{"compound": "WMo3S6Te2", "space_group": "Imm2", "system": "-1.5% (010) biaxial strain", "method": "PET-OMAD-S+D3(BJ) (machine-learned potential)", "volume [Å³/atom]": 17.8}
{"compound": "RhNiAl2", "space_group": "P4/mmm", "method": "GGA-PBEsol", "elastic Debye temperature [K]": 496.7}
{"compound": "SnWS5", "space_group": "C2", "method": "r²SCAN", "mean electron mass [m_e]": 0.28}
{"compound": "TiMoCo4", "space_group": "F-43m", "method": "MACE-MPA-0 (machine-learned potential)", "energy of formation [eV/atom]": -0.11}
{"compound": "Pd3Ni5", "space_group": "P2/m", "system": "+1.5% shear deformation between [100] and [010]", "method": "MACE-MPA-0 (machine-learned potential)", "energy relative to the unstrained cell [meV/atom]": 0.834, "shear stress [GPa]": 1.401}
{"compound": "Zn4S3Te", "space_group": "P3m1", "method": "GGA-PBEsol", "shear modulus (Hill average) [GPa]": 29.91, "Young's modulus (Hill average) [GPa]": 78.31, "elastic constant C11 [GPa]": 111.0, "elastic constant C12 [GPa]": 50.10, "elastic constant C13 [GPa]": 39.74}
{"compound": "NbTiGa6", "space_group": "C2/m", "method": "GGA-PBE", "energy of formation [eV/atom]": -0.34}
{"compound": "PbTiO3", "space_group": "Pm-3m", "system": "in the PbZrO3 lattice", "method": "optB88-vdW", "bulk modulus [GPa]": 80, "measured": "unstrained PbTiO3 (tetragonal perovskite, P4mm): bulk modulus 82.4 GPa (powder, 298 K, Birch-Murnaghan fit, K0' fixed at 4, diamond-anvil X-ray diffraction)"}
{"compound": "Al2AsSb", "space_group": "P-4m2", "system": "uniaxial [100] strain of -3%, laterally clamped", "method": "DFT-LDA", "hole mass (harmonic mean over directions) [m_e]": 0.207, "energy relative to the unstrained cell [meV/atom]": 9.055, "uniaxial stress, positive in tension [GPa]": -3.897}
{"compound": "A-La2O3", "system": "-2% (0001) biaxial strain", "method": "GGA-PBEsol", "energy relative to the unstrained cell [meV/atom]": 10.16, "mean in-plane stress, positive in tension [GPa]": -5.117}
{"compound": "HfSn3Se8", "space_group": "Cmmm", "method": "GGA-PBE", "remark": "doubtful: the average over energy may be far from the value at the Fermi level itself, and can even change the other way", "density of states within about 0.4 eV of the Fermi level [states/eV per atom]": 0.354}
{"compound": "Li7Cu2N3", "space_group": "R-3m", "method": "GGA-PBE", "bulk modulus [GPa]": 68}
{"compound": "IrNiO4", "space_group": "Cmmm", "method": "r²SCAN", "net moment [μB/atom]": 0.24}
{"compound": "Y2ScNbO7", "space_group": "Cm", "method": "GGA-PBE", "calculated band gap [eV]": 4.19}
{"compound": "AlBNP", "space_group": "Cm", "method": "r²SCAN+rVV10", "energy of formation [eV/atom]": -0.48}
{"compound": "WTe2", "system": "2D sheet, uniaxially strained by -3% along a shortest lattice vector", "method": "GGA-PBE", "remark": "doubtful", "mean electron mass [m_e]": 0.47}